Calculated properties

Pd-Be compound Pd3Be (space group Cmcm) | PBEsol | cell length a: 2.827 angstrom | length of lattice vector b: 9.6453 angstrom | unit-cell edge length c: 7.5028 angstrom
layered hexagonal (held flat) AlN with Be on 4.17% of the cation sites and Ge on 4.17% of the cation sites, stress-free, one quasi-random Al44Be2Ge2N48 cell | PBEsol (remark: not checked against measurements) | cell length a: 3.283 angstrom | unit-cell edge c: 4.175 angstrom
h-BN-like Zn0.67Mg0.33O with 8.33% Ga and 4.17% compensating vacancies on the cation sublattice, constrained to be planar, unstressed, disorder represented by a single Zn26Mg16Ga4O48 quasirandom cell | LDA (remark: not checked against measurements) | cell length a: 3.394 angstrom | unit-cell edge c: 4.295 angstrom
sphalerite-type AlN with B and Gd occupying 16.7% and 16.7% of the cation sublattice, respectively, unstressed, disorder represented by a single Al32B8Gd8N48 quasirandom cell | r2SCAN+rVV10 (remark: not checked against measurements) | cell length a: 4.432 angstrom
HfO2 (polar orthorhombic Pca2₁) doped with Ba on 6.25% of the cation sublattice and charge-balanced by vacancies on 3.12% of O sites, (001) film, in-plane biaxial strain -2%, a single quasi-random Hf30Ba2O62 configuration | r²SCAN (remark: not checked against measurements) | cell length a: 5.189 angstrom | unit-cell dimension along the b axis: 4.929 angstrom | unit-cell edge c: 5.186 angstrom
ZrO2 (polar orthorhombic Pca2₁) doped with Zn on 3.12% of the cation sublattice and charge-balanced by vacancies on 1.56% of O sites, (001) film, in-plane biaxial strain +2%, a single quasi-random Zr31ZnO63 configuration | r²SCAN (remark: not checked against measurements) | cell length a: 5.386 angstrom | unit-cell dimension along the b axis: 5.171 angstrom | unit-cell edge c: 5.054 angstrom
GaN in the NaCl (B1) structure containing 4.17% beryllium and 4.17% zirconium on the metal sites, unstressed, disorder represented by a single Ga44Be2Zr2N48 quasirandom cell | r²SCAN (remark: not checked against measurements) | cell length a: 4.241 angstrom
layered hexagonal (held flat) ZnO with Na on 8.33% of the cation sites and Y on 8.33% of the cation sites, stress-free, one quasi-random Zn40Na4Y4O48 cell | LDA (remark: not checked against measurements) | cell length a: 3.439 angstrom | unit-cell edge c: 4.477 angstrom